Computed values

titanium niobium silicide (TiNbSi$_{4}$) (Pmma) by r²SCAN → longest Si–X distance (X = first-shell neighbor) 3.129 Å
ordered GeS$_{0.2}$Te$_{0.8}$ (Cm), +2.4% biaxial strain in the (001) plane by GGA-PBE → directional harmonic mean hole mass ⟨1/m$_{h}$*⟩⁻¹ 0.292 m0, ΔE vs. the undeformed cell 4.963 meV/atom, average in-plane stress (tensile positive) 1.197 GPa